Simulation summary

compound, symmetry, case, theory, substitution energy [eV]
Ag₅Al₇, Pm, "Ag-site Au (site 1 of 4), substitution level 1/10", r2SCAN+rVV10+SOC, -0.62